According to PBEsol, Cd4S3O in Pm-3m (remark: doubtful: the cell and its end members may not have kept one structure) has a mixing energy relative to CdO and CdS in the Fm-3m structure of 119.8 meV/atom.